| Crystal | Symmetry | Case | Theory | Electron work function [eV] |
|---|---|---|---|---|
| zirconium titanium palladium arsenide Zr₂TiPd₄As₄ | Pm, #6 | (001) surface, As termination above Pd, Pd, As and Ti | r²SCAN | 5.14 |
| B2 YMg | Pm3̄m, #221 | (111) surface, Mg termination above Y | r²SCAN | 3.43 |
| Hf-In compound Hf₂In | I4/mmm, #139 | (001) surface, In termination above Hf | r²SCAN | 4.67 |
| Zr₅Ge₃N | P6₃/mcm, #193 | (101̄0) surface, Ge termination above Zr | r²SCAN | 4.27 |